Simulation summary

bare InP (001) slab with a mixed-dimer 2×4 reconstruction, reaction H2O(g) → OH* + H* (dissociative adsorption; OH goes to the In atom and H to the P atom) at the two atoms of one dimer (bare In and bare P), 2.77 nm² slab cell | r2SCAN+rVV10 | Bader charge of the reacting In atom at the transition state: 0.70 e | Bader charge of the reacting P atom at the transition state: -0.77 e | Bader charge of the reacting O atom at the transition state: -1.17 e | Bader charge of the reacting H atom at the transition state: 0.19 e
clean In0.5Ga0.5As(110) surface, etch step *AsH2 + *AsH → *As + AsH3(g) (AsH3 forming from AsH2 and a neighbouring AsH; once the site has reacted with 3 HF), lateral cell area of 1.46 nm² | r2SCAN+rVV10 (remark: the alloy is an ordered stand-in; the saddle covers only a later part of the step) | Bader charge of the reacting In atom at the transition state: 1.00 e | Bader charge of the reacting Ga atom at the transition state: 1.05 e | Bader charge of the reacting H atom at the transition state: 0.04 e
fluorinated bixbyite In2O3(111), with 3.4 F per nm², ligand transfer F* + SiHCl(CH3)2 → H* + SiFCl(CH3)2, which hands H to a top In atom (originally bonded to 3 O and 3 F), 1.78 nm² cell | r2SCAN+rVV10 | Bader charge of the reacting In atom at the transition state: 1.83 e | Bader charge of the reacting F atom at the transition state: -0.88 e | Bader charge of the reacting Si atom at the transition state: 2.96 e | Bader charge of the reacting H atom at the transition state: -0.51 e